Computed values

Q: What does r2SCAN+SOC give for the point defect Nb_Ta (site 2 of 2) in CTaW (P-3m1, #164) (doped with 6.25% niobium)?
A: The D(E) averaged from about 0.4 eV below to about 0.4 eV above EF is 0.336 states/eV per atom.

Task: estimate the LDA+U result for the (001) surface of NiTi2O5 (Cmcm) (14.8 Å film).
Answer: largest local spin magnetic moment μ_spin 1.704 Bohr magnetons